With r2SCAN, we obtain for tetragonal AuRh2Ta (P4/mmm) a formation energy of -0.44 eV per atom.
With GW (G₀W₀@r²SCAN), we obtain for tetragonal Sr3SiO5 (P4/ncc) a calculated band gap of 6.51 eV.